Task: estimate the revPBE result for the (11-20) face of niobium monophosphide (NbP) [P-6m2, no. 187] (11.5 Å thick film) (remark: doubtful: it includes the strain energy of another functional's geometry).
Answer: surface energy 2.22 J m-2

Q: What does HSE06@PBE give for WMoO6 [Pmn21]?
A: The calculated lowest direct bandgap is 3.688 eV.

Task: estimate the PET-OMAD-S (machine-learned potential) result for Nb3InN4 [Pm-3m, no. 221].
Answer: ΔH_f -0.66 eV per atom

Task: estimate the DFT-LDA result for TiFeCl6 [R3, no. 146].
Answer: net magnetization 0.50 Bohr magnetons per atom

Q: What does DFT (r2SCAN) give for TaWS4 [P-6m2, no. 187]?
A: The DOS within ~0.4 eV of E_F is 0.334 states/eV per atom.

Task: estimate the DFT (PBE) result for a (10-10)-oriented Ta2NbC3 surface [P-3m1, no. 164] (5.5 Å thick film).
Answer: DOS within ~0.2 eV of E_F 0.378 states/eV per atom

Task: estimate the PET-OMat-S (machine-learned potential) result for TaWMoP3 [Amm2, no. 38].
Answer: cell volume per atom 15.0 Å3/atom

Task: estimate the PET-MAD-S 1.6 (machine-learned potential) result for Co2NiSi6 [P-3m1, no. 164].
Answer: cell volume per atom 12.6 Å3/atom

Q: What does DFT (PBE) give for the Li_Mg defect in zinc-blende magnesia (site fraction 1/16)?
A: The net spin magnetisation per cell is 0.999 Bohr magnetons and the largest local magnetic moment (spin contribution) is 0.148 Bohr magnetons.

Q: What does DFT (r2SCAN) give for AlCu2InO4 [P-3m1, no. 164]?
A: The cell volume per atom is 11.8 Å3/atom.

Q: What does rev-vdW-DF2 give for a freestanding sheet of chromium antimony trisulfide (CrSbS3) [P3m1, no. 156] (3 layers thick)?
A: The ⟨d_NN⟩ is 2.413 angstrom, the separation of the outermost nuclei along the surface normal is 24.55 angstrom and the mean interlayer distance is 9.145 angstrom.

Task: estimate the optB88-vdW result for a neutral N vacancy (site 1 of 2) in β-Si3N4 [P63/m] (28-atom cell).
Answer: net spin magnetisation per cell 0.999 Bohr magnetons and largest local magnetic moment (spin contribution) 0.104 Bohr magnetons

Q: What does DFT (PBE) give for ordered Ge0.5Si0.5O2 [P321, no. 150]?
A: The lattice parameter along the a axis is 5.163 angstrom, the lattice constant c is 8.955 angstrom and the calculated density is 2.647 g/cm3.

Q: What does optB88-vdW give for a (010)-oriented ordered TaAs0.5P0.5 surface [Imm2, no. 44] (6.7 Å thick film) (remark: doubtful: it includes the strain energy of another functional's geometry)?
A: The surface energy is 2.58 J m-2.

Task: estimate the DFT (PBEsol) result for a (110)-oriented B2 caesium iodide surface (19.1 Å thick film).
Answer: IP 4.97 eV
Experiment gives CsI (Pm-3m) an ionisation energy of 6.45 eV (photoelectric threshold).

Task: estimate the DFT (r2SCAN) result for the Mo_W defect in tungsten hemiboride (W2B) [I4/mcm, no. 140] (site fraction 1/16).
Answer: substitution energy E_sub -0.13 eV

Q: What does DFT (PBEsol) give for BaSr3Mg2P3Cl3 [Cm, no. 8]?
A: The ΔH_f is -1.35 eV per atom.

Q: What does DFT (r2SCAN) give for ordered AuAl1.25Ga0.75 [P-43m, no. 215]?
A: The ΔH_f is -0.39 eV per atom.

Task: estimate the DFT (PBEsol) result for SrZn2N2 [P2/m, no. 10].
Answer: DOS within ~0.2 eV of E_F 0.209 states/eV per atom

Task: estimate the MS2 result for Sr2RuNbO6 [I4/m, no. 87].
Answer: DOS within ~0.4 eV of E_F 0.256 states/eV per atom, degree of spin polarisation around E_F -75.47 % and largest local magnetic moment (spin contribution) 0.785 Bohr magnetons

Q: What does DFT (PBE) give for the W_Mo⁰ defect (next to 3 Se and 3 Te) in WMo3Se4Te4 [Imm2, no. 44] (24-atom cell, μ_i = μ_i(pure element)) (remark: doubtful: it includes the strain energy of another functional's geometry)?
A: The energy of formation is 0.35 eV.

Q: What does DFT-LDA give for a (100)-oriented HfZrC surface [Pmn21, no. 31] (8.3 Å thick film)?
A: The DOS within ~0.2 eV of E_F is 0.667 states/eV per atom.

Q: What does DFT (r2SCAN) give for Hf2TiZrO8 [P-42m] (remark: doubtful: the cell and its end members may not have kept one structure)?
A: The energy of mixing ΔE_mix (reference states: Hf3ZrO8 and Ti3ZrO8, both in space group P-42m) is -30.91 meV/atom.

Task: estimate the SevenNet-l3i5+D3(BJ) (machine-learned potential) result for a (001)-oriented ReSTe surface [F-43m, no. 216] (5.0 Å thick film).
Answer: surface energy 0.84 J m-2